Task: estimate the mBEEF result for KSrRhH6 (110) in F-43m (8.1 Å slab).
Answer: theoretical energy band gap 3.56 eV